Simulation summary

crystal	space group	case	theory	remark	result
1T-TiSe<sub>2</sub>	P-3m1	(0001) biaxial strain, ε = +3%	PBE+D3(BJ)	-	strain perpendicular to the (0001) plane -1.448 %
SiSI<sub>2</sub>	C2/m	-	rev-vdW-DF2	doubtful	lattice constant a 14.94 Å; c 11.09 Å